Compound, Space group, System, Functional, Remark, Result
hexagonal titanium diboride, -, "Pb on the Ti site, doped with 12.5% lead", GGA-PBEsol, -, density of states within about 0.4 eV of the Fermi level 0.233 states/eV per atom
rock-salt CrN, Fm-3m, "Hf substituting for Cr, 12.5% Hf", r2SCAN meta-GGA, not the ground state, density of states within about 0.4 eV of the Fermi level 0.144 states/eV per atom; spin polarisation near the Fermi level 6.85 %; net spin moment of the cell 20.36 μB; largest spin moment on one atom 2.612 μB
tetragonal Ti2CrSi2, "P4/mbm, tetragonal", -, SG4, -, density of states within about 0.4 eV of the Fermi level 0.613 states/eV per atom
cubic Ti6PdSn, "Pm-3, cubic", "neutral Ti-on-Sn antisite defect, 32-atom host supercell", r2SCAN meta-GGA, -, density of states within about 0.4 eV of the Fermi level 1.280 states/eV per atom
Ti3Rh2In3, P-62m, -, r²SCAN+SOC, -, density of states within about 0.4 eV of the Fermi level 0.584 states/eV per atom
CuRh2Sn2, Pmma, "neutral Rh vacancy (10-fold site), 30-atom cell", HSE06 hybrid DFT, -, density of states within about 0.4 eV of the Fermi level 0.359 states/eV per atom
tetragonal MgRh2PtB, "P4/mmm, tetragonal", "C on the B site, 1 out of 8", r2SCAN meta-GGA, -, density of states within about 0.4 eV of the Fermi level 0.571 states/eV per atom
Zr2WMoC4, P2/m, "neutral C vacancy (next to 1 Mo, 2 W and 3 Zr), 32-atom cell", GGA-PBEsol, -, density of states within about 0.4 eV of the Fermi level 0.324 states/eV per atom
rhombohedral Ba4SrCa2, "R-3m, rhombohedral", -, GGA-PBEsol, -, density of states within about 0.4 eV of the Fermi level 1.365 states/eV per atom; shear modulus (Hill average) 6.94 GPa; Young's modulus (Hill average) 17.34 GPa; elastic constant C11 24.80 GPa; elastic constant C12 6.23 GPa; elastic constant C13 3.07 GPa
orthorhombic SnSi5C4Ge2, "Pmm2, orthorhombic", "neutral Ge-on-Sn antisite defect, 48-atom host supercell", HSE06 hybrid DFT, -, density of states within about 0.4 eV of the Fermi level 0.080 states/eV per atom
FeCo2Ni, R3m, "Ga substituting for Ni, 25% Ga", GGA-PBEsol, -, density of states within about 0.4 eV of the Fermi level 1.098 states/eV per atom; spin polarisation near the Fermi level -38.79 %; net spin moment of the cell 23.02 μB; largest spin moment on one atom 2.245 μB
Hf2SnSb3, P-4m2, "neutral C interstitial, 24-atom cell", HSE06 hybrid DFT, -, density of states within about 0.4 eV of the Fermi level 0.258 states/eV per atom
Al5N4P, I-4m2, "neutral P vacancy, 50-atom cell", GGA-PBEsol, -, density of states within about 0.4 eV of the Fermi level 0.123 states/eV per atom
CoNiZnGe, F-43m, "neutral Zn vacancy, 32-atom cell", GGA-PBEsol, -, density of states within about 0.4 eV of the Fermi level 0.633 states/eV per atom; spin polarisation near the Fermi level -10.64 %; largest spin moment on one atom 0.635 μB
Mg5Zn4, I4/mmm, "Ga substituting for Zn, 1 in 12", HSE06 hybrid DFT, -, density of states within about 0.4 eV of the Fermi level 0.299 states/eV per atom
monoclinic Ti2V3C4, "C2/m, monoclinic", "Cr on the vanadium site (5-fold site), 1 out of 9", HISS, -, density of states within about 0.4 eV of the Fermi level 0.256 states/eV per atom
tetragonal TiRuIrSn, "I-4m2, tetragonal", "Zn on the Sn site, 1 out of 8", HISS, -, density of states within about 0.4 eV of the Fermi level 0.254 states/eV per atom
trigonal Mo3MnGa2C2, "P3m1, trigonal", "neutral Mo monovacancy (site 1 of 3), 32-atom host supercell", r2SCAN meta-GGA, -, density of states within about 0.4 eV of the Fermi level 0.428 states/eV per atom; spin polarisation near the Fermi level -9.77 %; net spin moment of the cell 9.252 μB; largest spin moment on one atom 2.592 μB
ZrS, P4/nmm, "P substituting for S, 1 in 16", HISS, -, density of states within about 0.4 eV of the Fermi level 0.434 states/eV per atom
Ca2Rh3Pt, R-3m, "Sr substituting for Ca, 1 in 8", SCAN, -, density of states within about 0.4 eV of the Fermi level 0.781 states/eV per atom
monoclinic TiTa2VSi8, "C2, monoclinic", "neutral H interstitial, 36-atom host supercell", DFT-LDA, -, density of states within about 0.4 eV of the Fermi level 0.441 states/eV per atom
monoclinic Pd3Ni, "C2/m, monoclinic", "Co on the Ni site, 1 out of 8", r2SCAN meta-GGA, -, density of states within about 0.4 eV of the Fermi level 1.006 states/eV per atom; spin polarisation near the Fermi level -48.06 %; net spin moment of the cell 17.9 μB; largest spin moment on one atom 2.335 μB
tetragonal Ta2Co, "I4/mcm, tetragonal", "Ga on the Ta site, 1 out of 16", HSE06 hybrid DFT, -, density of states within about 0.4 eV of the Fermi level 0.615 states/eV per atom
trigonal Hf3AuCu2Zn3, "P31m, trigonal", "Sc on the Hf site, 1 out of 9", GGA-PBEsol, -, density of states within about 0.4 eV of the Fermi level 0.607 states/eV per atom